1. InB5Al2N8 (I-4m2, tetragonal): HSE06@PBE calculated VBM–CBM gap 4.42 eV